product complex (PC) for the ligand exchange NiCl2(g) + Zn(C2H5)2(g) → Ni(C2H5)Cl(g) + Zn(C2H5)Cl(g), on the triplet surface / ωB97X-D3(BJ) / Zn–Cl separation for the bond created by the reaction 2.31 Å / Zn-Cl MBO (bond formed on reaction) 0.55